First-principles data

[DFT (PBEsol)] GaAlO3 (R32), ordered, space group R32, 71% unlike pairs: unit-cell edge length a = 4.893 angstrom, c-axis length = 26.48 angstrom, D_calc = 5.252 g/cc, average nearest-neighbour interatomic distance = 1.888 angstrom